Simulation summary

With MACE-MPA-0 (machine-learned potential), we obtain for SrZrP2O8 (space group C2/m) (remark: without LO-TO splitting) a highest-frequency Γ mode without LO–TO splitting of 1141 cm-1. With DFT-HSE06, we obtain for GePtO$_4$ (space group No. 109) (remark: without LO-TO splitting) a highest-frequency Γ mode without LO–TO splitting of 863 cm-1.